First-principles data

Cs₂CuInBr₆ [I4/mmm], under biaxial strain of +1.5% in the (110) plane | DFT-PBE (remark: doubtful: the k-points may have missed a band edge, or a crossing of bands) | mean electron mass 1.13 m_e
Sn3SiO8 [P2/m] | optB86b-vdW | mean electron mass 0.23 m_e